First-principles data

r²SCAN+SOC gives a B-on-N substitution in hexagonal Mo2ZrN3 (space group P63/mcm) (16.7% B) a density of states within about 0.4 eV of the Fermi energy of 0.333 states/eV per atom.